Compound, Space group, Theory, Result
InCdAgS3, Cm, r2SCAN+rVV10, Ag-site Vzz 2.56 ×10²¹ V/m²; quadrupole asymmetry parameter for silver 0.24; Cd-site Vzz -3.81 ×10²¹ V/m²; quadrupole asymmetry parameter for cadmium 0.95; In-site Vzz -6.75 ×10²¹ V/m²; quadrupole asymmetry parameter for indium 0.26
MnCl4, P2/c, r2SCAN+U+rVV10, Mn-site Vzz 1.93 ×10²¹ V/m²; quadrupole asymmetry parameter for manganese 0.30; absolute value of eQV_zz/h at the manganese nucleus 15.4 MHz; position of the highest-frequency peak in the manganese NQR spectrum 4.54 MHz
Ag4SnP10, R3m, DFT-r2SCAN, Sn-site Vzz -11.8 ×10²¹ V/m²; quadrupole asymmetry parameter for tin 0.00
Mn2Ca2As2N, I4/mmm, DFT-r2SCAN, Ca-site Vzz -1.37 ×10²¹ V/m²; quadrupole asymmetry parameter for calcium 0.00; absolute value of eQV_zz/h at the calcium nucleus 1.35 MHz; position of the highest-frequency peak in the calcium NQR spectrum 0.289 MHz; Mn-site Vzz -6.72 ×10²¹ V/m²; quadrupole asymmetry parameter for manganese 0.07
Sc2Pd2GaAl3, Cm, DFT-r2SCAN, Ga-site Vzz 3.58 ×10²¹ V/m²; quadrupole asymmetry parameter for gallium 0.04; absolute value of eQV_zz/h at the gallium nucleus 14.8 MHz; position of the highest-frequency peak in the gallium NQR spectrum 7.40 MHz
FeSrBaO4, Cmcm, r2SCAN+U, Ba-site Vzz 1.50 ×10²¹ V/m²; quadrupole asymmetry parameter for barium 0.82; absolute value of eQV_zz/h at the barium nucleus 8.55 MHz; position of the highest-frequency peak in the barium NQR spectrum 4.73 MHz; Sr-site Vzz -0.82 ×10²¹ V/m²; quadrupole asymmetry parameter for strontium 0.95
AlCr2V3, P4/mmm, DFT-r2SCAN, Cr-site Vzz 1.19 ×10²¹ V/m²; quadrupole asymmetry parameter for chromium 0.00; absolute value of eQV_zz/h at the chromium nucleus 4.32 MHz; position of the highest-frequency peak in the chromium NQR spectrum 2.16 MHz; Al-site Vzz -1.21 ×10²¹ V/m²; quadrupole asymmetry parameter for aluminum 0.00
InPO4·H2O, P-1, DFT-r2SCAN, In-site Vzz 5.47 ×10²¹ V/m²; quadrupole asymmetry parameter for indium 0.22; absolute value of eQV_zz/h at the indium nucleus 102 MHz; position of the highest-frequency peak in the indium NQR spectrum 17.0 MHz; P-site Vzz 1.63 ×10²¹ V/m²; quadrupole asymmetry parameter for phosphorus 0.72
alpha-ZnCl2, -, r2SCAN+rVV10, Zn-site Vzz -0.194 ×10²¹ V/m²; quadrupole asymmetry parameter for zinc 0.00; absolute value of eQV_zz/h at the zinc nucleus 0.572 MHz; position of the highest-frequency peak in the zinc NQR spectrum 0.172 MHz; Cl-site Vzz -12.2 ×10²¹ V/m²; quadrupole asymmetry parameter for chlorine 0.80
PbFeTe2O6, C2/c, r2SCAN+U+rVV10, Pb-site Vzz -8.18 ×10²¹ V/m²; quadrupole asymmetry parameter for lead 0.57; Fe-site Vzz 8.79 ×10²¹ V/m²; quadrupole asymmetry parameter for iron 0.94; Te-site Vzz -45.3 ×10²¹ V/m²; quadrupole asymmetry parameter for tellurium 0.16
W3Lu2O12, C2/c, DFT-r2SCAN, Lu-site Vzz 2.63 ×10²¹ V/m²; quadrupole asymmetry parameter for lutetium 0.94; absolute value of eQV_zz/h at the lutetium nucleus 222 MHz; position of the highest-frequency peak in the lutetium NQR spectrum 42.9 MHz
BaAg2SiTe2S2, C2, r2SCAN+rVV10, Te-site Vzz 34.4 ×10²¹ V/m²; quadrupole asymmetry parameter for tellurium 0.87; S-site Vzz 9.57 ×10²¹ V/m²; quadrupole asymmetry parameter for sulfur 0.65; absolute value of eQV_zz/h at the sulfur nucleus 16.1 MHz; position of the highest-frequency peak in the sulfur NQR spectrum 8.57 MHz